First-principles data

PBEsol predicts that Na<sub>4</sub>Br<sub>3</sub>F (Pm-3m) (remark: doubtful: the cell and its end members may not have kept one structure) has an enthalpy of mixing ΔH<sub>mix</sub> from the Fm-3m end members NaF and NaBr of 125.0 meV/atom.